An O atom (bonded to 1 In, 1 Ga and 1 Zn; 3.34 Å from the defect) at interstitial H (charge +1; as a hydroxyl; nearest metals Zn at 2.6 Å, Zn at 2.6 Å and In at 3.1 Å) in a-InGaZnO₄ at a low density of 4.75 g/cm³ was studied in r²SCAN (remark: not checked against measurements; a learned potential made the glass; without the cell's charged background, about 0.2 eV higher per unit of positive charge; with the core hole its sign may differ), where its ΔEB(O 1s, initial state) with respect to the pristine-film O average equals -0.10 eV and its O 1s binding energy shift in the initial-state approximation, relative to the same atom without the defect equals 0.17 eV.